DFT results

* Si(100)-(2×1), with one H on each dimer atom, O atom (in C6H14O3V; bonded to C and V; one of 2 alike) of the adsorbed product of the step Si-H* + VO(OiPr)3 → Si-VO(OiPr)2* + iPrOH, coverage 0.85 per nm²: r²SCAN+rVV10 (remark: the product may have lower forms) d_O-C 1.43 Å, d_O-V 1.75 Å, z coordinate relative to the highest non-hydrogen atom of the slab without adsorbate 2.8 Å
* hydroxylated monoclinic HfO<sub>2</sub> (-111) facet with 2.3 terminal OH and 2.3 μ-OH groups per nm², O atom (in C8H10O2Ru; bonded to C, and to Hf of the surface) of the adsorbed product of the step Ru(dmbd)(CO)3 → Ru(dmbd)(CO)2* + CO (dmbd = 2,3-dimethylbutadiene), adsorption density 0.76 nm⁻²: r²SCAN+rVV10 (remark: the product may have lower forms) d_O-C 1.18 Å, bond length between adsorbate O and surface Hf 2.40 Å, z coordinate relative to the highest non-hydrogen atom of the slab without adsorbate 0.7 Å
* Ru(0001) with one fcc-bound H atom per top-layer Ru atom, O atom (in a molecule with no bond to the surface; bonded to C and Al) of intact adsorbed AlMe2(OiPr), adsorption density 0.99 nm⁻²: r²SCAN+rVV10 (remark: at best metastable, as a reacted form is lower) d_O-C 1.39 Å, d_O-Al 1.71 Å, z coordinate relative to the highest non-hydrogen atom of the slab without adsorbate 3.6 Å
* hydroxylated wurtzite ZnO(0001) with a bridging OH density of 5.6 × 10¹⁴ cm⁻², O atom (bonded to C; 3.7 Å above the adsorbate-free surface's top heavy atom; one of 3 alike) of intact adsorbed Mo(CO)6, adsorption density 0.92 nm⁻²: r²SCAN+rVV10 (remark: the slab has an unscreened polarization field; a bond of the surface opens) d_O-C 1.15 Å
* clean anatase TiO<sub>2</sub>(101), O atom (in C9H21O3Ti; bonded to C and Ti) of the adsorbed product of the step Ti(OiPr)4 → Ti(OiPr)3* + OiPr*, adsorption density 0.86 nm⁻²: r²SCAN+rVV10 (remark: the product may have lower forms) d_O-C 1.41 Å, d_O-Ti 1.77 Å, z coordinate relative to the highest non-hydrogen atom of the slab without adsorbate 2.9 Å
* hydroxyl-covered monoclinic ZrO<sub>2</sub>(001) with a bridging OH density of 7.5 × 10¹⁴ cm⁻², O atom (in C2H3O2; bonded to C, and to Zr of the surface) of reacted acetic acid (split into C2H3O2 (on Zr) and H (on O)), adsorption density 0.93 nm⁻²: r²SCAN+rVV10 (remark: other products may be lower) d_O-C 1.28 Å, bond length between adsorbate O and surface Zr 2.19 Å, z coordinate relative to the highest non-hydrogen atom of the slab without adsorbate 0.8 Å
* clean Si-Co-Si trilayer-terminated CoSi<sub>2</sub>(111), O atom (bonded to C, and to Si of the surface) of intact adsorbed Co2(CO)8, adsorption density 0.91 nm⁻²: r²SCAN+rVV10 (remark: at best metastable, as a reacted form is lower) d_O-C 1.31 Å, bond length between adsorbate O and surface Si 1.78 Å, z coordinate relative to the highest non-hydrogen atom of the slab without adsorbate 1.6 Å
* bare non-crystalline Al<sub>2</sub>O<sub>3</sub>, O atom (in C5H7O2; bonded to C, and to Al of the surface; one of 2 alike) of reacted acetylacetone (enol) (split into C5H7O2 (on Al) and H (on O)), adsorption density 0.90 nm⁻²: r²SCAN+rVV10 (remark: one small patch, and a learned potential made the glass; other products may be lower) d_O-C 1.28 Å, bond length between adsorbate O and surface Al 1.81 Å, z coordinate relative to the highest non-hydrogen atom of the slab without adsorbate 1.0 Å
* dehydrated a-SiO<sub>2</sub> (strained, exposed Si sites, 1.4 free OH nm⁻²), O atom (bonded to C and Si; accepting an H bond from O; one of 3 alike) of intact adsorbed (3-aminopropyl)triethoxysilane, adsorption density 0.69 nm⁻²: r²SCAN+rVV10 (remark: one small patch, and a learned potential made the glass; the surface is metastable, as it has a lower form) d_O-C 1.45 Å, d_O-Si 1.65 Å, hydrogen-bond distance to the H of the donor O–H group 1.80 Å, z coordinate relative to the highest non-hydrogen atom of the slab without adsorbate 0.3 Å
* adsorbate-free Cu (111) facet, O atom (bonded to C and Al, and to Cu of the surface) of intact adsorbed AlMe2(OiPr), adsorption density 0.67 nm⁻²: r²SCAN+rVV10 d_O-C 1.43 Å, d_O-Al 1.80 Å, bond length between adsorbate O and surface Cu 2.01 Å, z coordinate relative to the highest non-hydrogen atom of the slab without adsorbate 2.2 Å
* pristine bixbyite-type Y<sub>2</sub>O<sub>3</sub>(111), O atom (in CHO2; bonded to C, and to Y of the surface) of reacted HCOOH (split into CHO2 (on Y) and H (on O)), adsorption density 0.52 nm⁻²: r²SCAN+rVV10 (remark: other products may be lower) d_O-C 1.24 Å, bond length between adsorbate O and surface Y 2.39 Å, z coordinate relative to the highest non-hydrogen atom of the slab without adsorbate 1.1 Å
* hydroxylated bixbyite In2O3(111), with 3.4 bridging OH per nm², O atom (in C2H6InO3; bonded to C and O) of the adsorbed product of the step O-InMe2* + O3 → O-InMe(CH2-OOOH)* (earlier: InMe3 binds at O-H and loses Me as CH4), coverage 0.56 per nm²: r²SCAN+rVV10 (remark: the product may have lower forms) d_O-C 1.43 Å, bond distance R(O–O) 1.46 Å, z coordinate relative to the highest non-hydrogen atom of the slab without adsorbate 1.6 Å